Calculated properties

[harmonic transition-state theory on r2SCAN+rVV10//rev-vdW-DF2] Ir(CH2CHCH2)3(ads) → Ir(CH2CHCH2)2(CH2CHCH)(ads) + H(ads) on Ir(211) at a H precoverage of 5.5 nm⁻², A = 1.82 nm² (remark: the same calculation in rev-vdW-DF2 missed its lab check on clean surfaces' barriers; the barrier may be too high, as the path starts above the reactants' lowest state; may be too fast, as any rise to the separated fragments isn't counted): log10 of the forward rate constant in s⁻¹ (200 °C) = 6.6, log10 of the forward rate constant in s⁻¹ (300 °C) = 7.8, log10 of the forward rate constant in s⁻¹ (400 °C) = 8.6
[RPBE//r2SCAN+rVV10] GaN (0001) slab carrying 0.75 Cl per top Ga, etch step *GaCl2 + HCl(g) → *GaCl2-Cl + H (on 1 N), where Cl is shared with Ga and Ga (HCl splitting its H-Cl bond), cell area 1.05 nm² (remark: not checked against measurements; the polar slab has an unscreened field): adsorption energy before reaction (negative if bound) = 0.05 eV, reaction energy (from the separated reactants to the product) = 2.03 eV